First-principles data

| compound | space group | case | theory | electronic DOS in a window of about ±0.2 eV centered on the Fermi energy [states/eV per atom] | electron spin polarization in an energy window around EF [%] | largest atomic spin magnetic moment [μ_B] |
|---|---|---|---|---|---|---|
| Ni₄Pt | I4/m | (001) biaxial strain, ε = +2.4% | BLYP | 1.508 | -74.76 | 0.646 |
| MnTbSb₂ | P4/nmm | (001) biaxial strain, ε = +1.2% | HSE06 | 0.359 | 27.99 | 6.160 |